First-principles data

Within r²SCAN+rVV10, a free-standing (111) film of 5 cation layers cut from polar orthorhombic (Pca21) HfO2 (polar axis c, with 1 × (F⁻ added on the positive face and O replaced by F on the negative face) per 45 Å² cell) (remark: not checked against measurements) is found to have an average bond length of 2-fold coordinated F at the negative polar surface of 2.16 Å, an average net Bader charge of F with 2 cation neighbors at the P− surface of -0.78 e, an average bond length of 2-fold coordinated O at the negative polar surface of 1.99 Å, an average net Bader charge of O with 2 cation neighbors at the P− surface of -1.27 e, an average bond length of 3-fold coordinated O at the negative polar surface of 2.14 Å and an average net Bader charge of O with 3 cation neighbors at the P− surface of -1.33 e. a polar o-phase (Pca21) ZrO2 (111) film with 8 layers of metal ions and vacuum on both sides (P along c, 1 F⁻ adsorbed on the P+ surface and 1 F substituting for O on the P− surface per 46 Å²) was studied in r²SCAN+rVV10 (remark: not checked against measurements), where its ⟨M–F⟩ bond length of 2-coordinated F at the positive polar (P⁺) termination equals 2.27 Å, its average q_Bader of F bound to 2 cations (P+ face) equals -0.77 e, its ⟨M–O⟩ bond length of 2-coordinated O at the positive polar (P⁺) termination equals 2.01 Å, its average q_Bader of O bound to 2 cations (P+ face) equals -1.25 e, its ⟨M–O⟩ bond length of 3-coordinated O at the positive polar (P⁺) termination equals 2.18 Å and its average q_Bader of O bound to 3 cations (P+ face) equals -1.33 e. Within r²SCAN+rVV10, a polar o-phase (Pca21) Hf0.5Zr0.5O2 (101) film with 8 layers of metal ions and vacuum on both sides (polar c axis, alternating Hf/Zr planes, 2 × (F⁻ added to the positive face, O → F on the negative face) per 37 Å² surface cell) (remark: not checked against measurements; it may have no barrier to the lower form; only metastable) is found to have a ⟨M–F⟩ bond length of 2-coordinated F at the positive polar (P⁺) termination of 2.21 Å, an average q_Bader of F bound to 2 cations (P+ face) of -0.78 e, a ⟨M–O⟩ bond length of 3-coordinated O at the positive polar (P⁺) termination of 2.15 Å and an average q_Bader of O bound to 3 cations (P+ face) of -1.30 e.